{"compound": "IrGa2", "space_group": "P-62m", "method": "GAM", "density of states N(E) averaged over approximately EF ± 0.2 eV [states/eV per atom]": 0.322}
{"compound": "SnReS₄", "space_group": "Pmma", "method": "rev-vdW-DF2", "density of states N(E) averaged over approximately EF ± 0.4 eV [states/eV per atom]": 0.389}